First-principles data

At the GGA-PBE level, InAuNiSn intermetallic (No. 156) shows a ρλ perpendicular to the c-axis of 7.888 10⁻¹⁶ Ω m² and a ρλ product along [001] of 15.22 10⁻¹⁶ Ω m².

At the GGA-PBE level, TaInS2 (P-6m2) shows a ρλ perpendicular to the c-axis of 18.15 10⁻¹⁶ Ω m² and a ρλ product along [001] of 33.96 10⁻¹⁶ Ω m².

At the GGA-PBE level, NiAs-type RhBi shows a ρλ perpendicular to the c-axis of 8.494 10⁻¹⁶ Ω m² and a ρλ product along [001] of 11.00 10⁻¹⁶ Ω m².

According to GGA-PBEsol, CTa2 (P-3m1) (on the lattice of CV2) has a ρλ perpendicular to the c-axis of 9.679 10⁻¹⁶ Ω m² and a ρλ product along [001] of 10.72 10⁻¹⁶ Ω m².

At the GGA-PBEsol level, Ca2N (calcium nitride) (No. 166) (at p = 3 GPa) shows a ρλ perpendicular to the c-axis of 21.24 10⁻¹⁶ Ω m² and a ρλ product along [001] of 189.9 10⁻¹⁶ Ω m².

At the GGA-PBE level, Ti2AgAl intermetallic (No. 123) shows a ρλ perpendicular to the c-axis of 7.271 10⁻¹⁶ Ω m² and a ρλ product along [001] of 16.86 10⁻¹⁶ Ω m².

At the GGA-PBEsol level, PtPdGe (I-4m2) shows a ρλ perpendicular to the c-axis of 17.59 10⁻¹⁶ Ω m² and a ρλ product along [001] of 6.541 10⁻¹⁶ Ω m².

According to GGA-PBE, ZrVN2 (zirconium vanadium nitride) (No. 187) has a ρλ perpendicular to the c-axis of 14.40 10⁻¹⁶ Ω m² and a ρλ product along [001] of 5.602 10⁻¹⁶ Ω m².

According to GGA-PBEsol, NbTiCP (No. 160) has a ρλ perpendicular to the c-axis of 13.05 10⁻¹⁶ Ω m² and a ρλ product along [001] of 42.23 10⁻¹⁶ Ω m².

At the GGA-PBE level, NbTiC2 (niobium titanium carbide) (No. 123) shows a ρλ perpendicular to the c-axis of 9.788 10⁻¹⁶ Ω m² and a ρλ product along [001] of 9.469 10⁻¹⁶ Ω m².

At the GGA-PBEsol level, TaVC2 (tantalum vanadium carbide) (No. 156) (keeping the TaSiC2 lattice) shows a ρλ perpendicular to the c-axis of 13.18 10⁻¹⁶ Ω m² and a ρλ product along [001] of 5.011 10⁻¹⁶ Ω m².

According to GGA-PBEsol, Lu (No. 194) has a ρλ perpendicular to the c-axis of 13.49 10⁻¹⁶ Ω m² and a ρλ product along [001] of 5.814 10⁻¹⁶ Ω m².

According to GGA-PBE, NiCuAl2 intermetallic (No. 160) has a ρλ perpendicular to the c-axis of 9.961 10⁻¹⁶ Ω m² and a ρλ product along [001] of 10.19 10⁻¹⁶ Ω m².

At the GGA-PBEsol level, NiCu3 intermetallic (No. 139) shows a ρλ perpendicular to the c-axis of 8.543 10⁻¹⁶ Ω m² and a ρλ product along [001] of 7.342 10⁻¹⁶ Ω m².

According to GGA-PBE, AuAg2Cd intermetallic (No. 156) (keeping the AuAg2In lattice) has a ρλ perpendicular to the c-axis of 9.998 10⁻¹⁶ Ω m² and a ρλ product along [001] of 11.00 10⁻¹⁶ Ω m².

At the GGA-PBEsol level, YAu2 intermetallic (No. 139) shows a ρλ perpendicular to the c-axis of 16.40 10⁻¹⁶ Ω m² and a ρλ product along [001] of 13.78 10⁻¹⁶ Ω m².

At the revPBE level, tetragonal CsO2 (I4/mmm) (at 2 GPa) shows a ρλ perpendicular to the c-axis of 24.13 10⁻¹⁶ Ω m² and a ρλ product along [001] of 8.264 10⁻¹⁶ Ω m².

At the GGA-PBEsol level, L1₁-ordered CuPt (at p = 6 GPa) shows a ρλ perpendicular to the c-axis of 6.436 10⁻¹⁶ Ω m² and a ρλ product along [001] of 14.21 10⁻¹⁶ Ω m².

At the GGA-PBE level, PtNiAl intermetallic (No. 156) shows a ρλ perpendicular to the c-axis of 7.081 10⁻¹⁶ Ω m² and a ρλ product along [001] of 15.30 10⁻¹⁶ Ω m².

At the GGA-PBE level, tetragonal LaC2 (at p = 6 GPa) shows a ρλ perpendicular to the c-axis of 14.00 10⁻¹⁶ Ω m² and a ρλ product along [001] of 9.379 10⁻¹⁶ Ω m².

At the GGA-PBEsol level, ZrAu2 (I4/mmm) shows a ρλ perpendicular to the c-axis of 26.82 10⁻¹⁶ Ω m² and a ρλ product along [001] of 42.84 10⁻¹⁶ Ω m².

At the GGA-PBEsol level, hcp Cd shows a ρλ perpendicular to the c-axis of 12.48 10⁻¹⁶ Ω m² and a ρλ product along [001] of 10.56 10⁻¹⁶ Ω m².

At the GGA-PBEsol level, CuAl intermetallic (No. 156) shows a ρλ perpendicular to the c-axis of 10.16 10⁻¹⁶ Ω m² and a ρλ product along [001] of 9.751 10⁻¹⁶ Ω m².

According to GGA-PBEsol, D022 TiAl3 (I4/mmm) has a ρλ perpendicular to the c-axis of 14.10 10⁻¹⁶ Ω m² and a ρλ product along [001] of 15.16 10⁻¹⁶ Ω m².

At the GGA-PBE level, delta′-NbN (P63/mmc) (at 5 GPa) shows a ρλ perpendicular to the c-axis of 25.06 10⁻¹⁶ Ω m² and a ρλ product along [001] of 16.75 10⁻¹⁶ Ω m².

According to GGA-PBEsol, NbW2 intermetallic (No. 164) has a ρλ perpendicular to the c-axis of 7.815 10⁻¹⁶ Ω m² and a ρλ product along [001] of 8.105 10⁻¹⁶ Ω m².

At the GGA-PBEsol level, D022 Pd3Ta (No. 139) shows a ρλ perpendicular to the c-axis of 13.89 10⁻¹⁶ Ω m² and a ρλ product along [001] of 17.29 10⁻¹⁶ Ω m².

According to GGA-PBE, Al (No. 141) has a ρλ perpendicular to the c-axis of 5.099 10⁻¹⁶ Ω m² and a ρλ product along [001] of 4.321 10⁻¹⁶ Ω m².

At the GGA-PBE level, IrRhAl2 intermetallic (No. 123) shows a ρλ perpendicular to the c-axis of 16.50 10⁻¹⁶ Ω m² and a ρλ product along [001] of 20.71 10⁻¹⁶ Ω m².

At the GGA-PBEsol level, Nb2TaCN2 (No. 187) shows a ρλ perpendicular to the c-axis of 10.07 10⁻¹⁶ Ω m², a ρλ product along [001] of 45.74 10⁻¹⁶ Ω m², a νH of 0.243, an aggregate compressional wave velocity VP of 7.580 km/s, a polycrystalline shear wave velocity of 4.418 km/s and a Debye temperature from elastic constants of 659.2 K.

At the GGA-PBE level, PtCoSe2 (R-3m) shows a ρλ perpendicular to the c-axis of 11.78 10⁻¹⁶ Ω m² and a ρλ product along [001] of 14.44 10⁻¹⁶ Ω m².

At the GGA-PBE level, TiTaRuAl intermetallic (No. 99) (keeping the TiTaRuCo lattice) shows a ρλ perpendicular to the c-axis of 13.91 10⁻¹⁶ Ω m² and a ρλ product along [001] of 25.47 10⁻¹⁶ Ω m².